Task: estimate the LDA result for rutile TiO2 codoped with 1 Be_Ti and 1 W_Ti per 16 f.u. (minimum-energy configuration among those examined, no residual stress, sp. gr. P1, rutile parent-cell axes (a ≤ b)) (remark: the same calculation in PBEsol on the r2SCAN+rVV10 structure missed its lab check; the rutile cell is partly reconstructed; the rutile cell can't hold a distortion that may lower it).
Answer: optical permittivity along a 6.88, optical permittivity along b 6.97 and optical permittivity along c 7.89

Q: What does LDA give for NaCl-type ZnO with 4 Be substituted for Zn per 16 formula units (one quasirandom arrangement, vanishing stress tensor, sp. gr. P1, pseudocubic directions labeled so that a ≤ b ≤ c) (remark: the same calculation in PBEsol on the r2SCAN+rVV10 structure missed its lab check; the rock-salt cell is probably only metastable; the rock-salt cell is far from its ideal form; functionals give different forms of the rock-salt cell)?
A: The optical permittivity along a is 4.48, the optical permittivity along b is 4.44 and the optical permittivity along c is 4.42.

Q: What does r2SCAN+rVV10 give for a (001) superlattice of rock-salt MgO and ZnO (3 and 1 cation planes in turn, stress-free, space group P4/mmm, pseudocubic axes a ≤ b) (remark: not checked against measurements; from finite fields, so perhaps 2-3% low)?
A: The optical permittivity along a is 3.34, the optical permittivity along b is 3.34 and the optical permittivity along c is 3.29.

Task: estimate the LDA result for perovskite BaZrO3 with 1 Ga for Zr and 1 interstitial H in 8 formula units (lowest arrangement found, stress-free, space group P1, pseudocubic axes a ≤ b ≤ c) (remark: the same calculation in PBEsol on the r2SCAN+rVV10 structure missed its lab check).
Answer: optical permittivity along a 4.86, optical permittivity along b 4.88 and optical permittivity along c 4.82

Task: estimate the LDA result for perovskite PbTiO3 with 6 Zr for Ti in 8 formula units (one quasi-random cell, stress-free, space group Cc, pseudocubic axes a ≤ b ≤ c) (remark: the same calculation in PBEsol on the r2SCAN+rVV10 structure missed its lab check).
Answer: optical permittivity along a 6.61, optical permittivity along b 6.61 and optical permittivity along c 6.51

Q: What does LDA give for anatase TiO2:Er,F (1 Er replacing Ti, 1 F replacing O, 16-formula-unit cell) (lowest-energy configuration found, zero stress, space group Pmm2, ideal anatase axes a ≤ b) (remark: the same calculation in PBEsol on the r2SCAN+rVV10 structure missed its lab check)?
A: The optical permittivity along a is 6.34, the optical permittivity along b is 6.58 and the optical permittivity along c is 5.96.

Task: estimate the LDA result for rutile TiO2 codoped with 3 P_Ti and 1 Li_Ti per 16 f.u. (minimum-energy configuration among those examined, no residual stress, sp. gr. P1, rutile parent-cell axes (a ≤ b)) (remark: the same calculation in PBEsol on the r2SCAN+rVV10 structure missed its lab check; the rutile cell can't hold a distortion that may lower it).
Answer: optical permittivity along a 5.55, optical permittivity along b 5.60 and optical permittivity along c 6.65

Q: What does PBEsol on r2SCAN+rVV10 geometries give for a coherent periodic TiO2/GeO2 multilayer in the anatase structure with (100)-oriented layers (2 and 1 cation planes in turn, stress-free, space group Imma, the ideal anatase cell's axes) (remark: this method missed its lab check)?
A: The optical permittivity along a is 5.80, the optical permittivity along b is 5.79 and the optical permittivity along c is 5.54.

Task: estimate the PBEsol on r2SCAN+rVV10 geometries result for perovskite SrZrO3 with 1 Y for Zr and 1 interstitial H in 8 formula units (lowest arrangement found, stress-free, space group P1, pseudocubic axes a ≤ b ≤ c) (remark: this method missed its lab check).
Answer: optical permittivity along a 4.55, optical permittivity along b 4.47 and optical permittivity along c 4.57

Task: estimate the LDA result for a perovskite BaTiO3 supercell of 8 formula units with 1 Ti replaced by In and another 1 by Nb (lowest-energy config. found, stress = 0, SG Cm, pseudocubic a ≤ b ≤ c) (remark: the same calculation in PBEsol on the r2SCAN+rVV10 structure missed its lab check).
Answer: optical permittivity along a 5.82, optical permittivity along b 5.82 and optical permittivity along c 5.60

Task: estimate the LDA result for rutile TiO2 codoped with 2 La_Ti and 1 W_Ti per 16 f.u. (minimum-energy configuration among those examined, no residual stress, sp. gr. P1, rutile parent-cell axes (a ≤ b)) (remark: the same calculation in PBEsol on the r2SCAN+rVV10 structure missed its lab check; the rutile cell is partly reconstructed; the rutile cell can't hold a distortion that may lower it).
Answer: optical permittivity along a 6.22, optical permittivity along b 6.20 and optical permittivity along c 6.88

Q: What does PBEsol on r2SCAN+rVV10 geometries give for the layered Ruddlesden-Popper perovskite Ca4Hf3O10 ((001) epilayer, biaxial strain 0%, SG P21/c, ideal R-P axes, a ≤ b) (remark: this method missed its lab check; the Ruddlesden-Popper cell can't hold tilts that may lower it)?
A: The optical permittivity along a is 4.27, the optical permittivity along b is 4.27 and the optical permittivity along c is 4.21.

Q: What does LDA give for a perovskite (SrHfO3)_8 cell with Bi occupying 2 of the Sr positions and 1 more left vacant (unstressed, most stable arrangement identified, Pm space group, pseudo-cubic notation with a ≤ b ≤ c) (remark: the same calculation in PBEsol on the r2SCAN+rVV10 structure missed its lab check)?
A: The optical permittivity along a is 4.94, the optical permittivity along b is 4.67 and the optical permittivity along c is 4.82.

Q: What does PBEsol give for GdScO3 crystallized in a perovskite lattice (Pnma phase, (110) film biaxially strained by -2%, pseudocubic setting with a ≤ b) (remark: the same calculation in PBEsol on the r2SCAN+rVV10 structure missed its lab check)?
A: The optical permittivity along a is 4.95, the optical permittivity along b is 4.95 and the optical permittivity along c is 4.66.

Q: What does PBEsol on r2SCAN+rVV10 geometries give for a perovskite SrZrO3 supercell of 8 formula units with 1 Zr replaced by Ga and another 1 by Ta (most favorable arrangement found, cell and ions relaxed, space group P-1, referred to pseudo-cubic axes a ≤ b ≤ c) (remark: this method missed its lab check)?
A: The optical permittivity along a is 4.67, the optical permittivity along b is 4.69 and the optical permittivity along c is 4.66.

Task: estimate the PBEsol result for Sr5Ti4O13:Ca (Ruddlesden-Popper structure, 1 Ca in place of Sr per 2 f.u.) (stress-free cell, P1, ideal RP setting with a ≤ b) (remark: the same calculation in PBEsol on the r2SCAN+rVV10 structure missed its lab check).
Answer: optical permittivity along a 5.85, optical permittivity along b 5.84 and optical permittivity along c 5.66

Task: estimate the LDA result for a coherent periodic TiO2/SiO2 multilayer in the anatase structure with (001)-oriented layers (2/1 cation-plane stacking, zero stress, C2/c, ideal anatase axes a ≤ b) (remark: the same calculation in PBEsol on the r2SCAN+rVV10 structure missed its lab check).
Answer: optical permittivity along a 5.51, optical permittivity along b 5.51 and optical permittivity along c 5.40

Q: What does PBEsol on r2SCAN+rVV10 geometries give for a perovskite SrZrO3 supercell of 8 formula units with 1 Zr replaced by Mg and another 2 by Nb (most favorable arrangement found, cell and ions relaxed, space group P-1, referred to pseudo-cubic axes a ≤ b ≤ c) (remark: this method missed its lab check)?
A: The optical permittivity along a is 4.75, the optical permittivity along b is 4.72 and the optical permittivity along c is 4.74.

Q: What does PBEsol on r2SCAN+rVV10 geometries give for rock-salt MgO co-substituted on the Mg site by 2 Sc and 2 Li in 16 formula units (most favorable arrangement found, cell and ions relaxed, space group C2/m, referred to pseudo-cubic axes a ≤ b ≤ c) (remark: this method missed its lab check)?
A: The optical permittivity along a is 3.47, the optical permittivity along b is 3.44 and the optical permittivity along c is 3.44.

Task: estimate the PBEsol on r2SCAN+rVV10 geometries result for rutile TiO2 codoped with 2 In_Ti and 1 W_Ti per 16 f.u. (minimum-energy configuration among those examined, no residual stress, sp. gr. P1, rutile parent-cell axes (a ≤ b)) (remark: this method missed its lab check; the rutile cell can't hold a distortion that may lower it).
Answer: optical permittivity along a 6.67, optical permittivity along b 6.67 and optical permittivity along c 7.77

Q: What does PBEsol give for the layered Ruddlesden-Popper perovskite Sr4Zr3O10 ((001) epilayer, biaxial strain 0%, SG P21/c, ideal R-P axes, a ≤ b) (remark: the same calculation in PBEsol on the r2SCAN+rVV10 structure missed its lab check; the Ruddlesden-Popper cell can't hold tilts that may lower it)?
A: The optical permittivity along a is 4.46, the optical permittivity along b is 4.46 and the optical permittivity along c is 4.41.

Task: estimate the LDA result for perovskite BaTiO3 with 2 K for Ba and 2 Ta for Ti in 8 formula units (one quasi-random cell, stress-free, space group Cm, pseudocubic axes a ≤ b ≤ c) (remark: the same calculation in PBEsol on the r2SCAN+rVV10 structure missed its lab check).
Answer: optical permittivity along a 5.96, optical permittivity along b 5.96 and optical permittivity along c 5.75

Task: estimate the PBEsol result for rutile-type TiO2 with 1 Gd on the Ti sublattice and 1 F on the O sublattice per 16-formula-unit cell (stress-free Cm structure, most stable atomic arrangement found, ideal rutile cell setting (a ≤ b)) (remark: the same calculation in PBEsol on the r2SCAN+rVV10 structure missed its lab check; the rutile cell can't hold a distortion that may lower it).
Answer: optical permittivity along a 6.60, optical permittivity along b 6.67 and optical permittivity along c 7.79

Task: estimate the PBEsol on r2SCAN+rVV10 geometries result for anatase TiO2 co-doped with 1 Lu substituting for Ti and 1 interstitial H per 16 formula units (stress-free Pm cell, most stable ordering found, in the frame of the ideal anatase cell with a ≤ b) (remark: this method missed its lab check).
Answer: optical permittivity along a 6.56, optical permittivity along b 6.40 and optical permittivity along c 5.97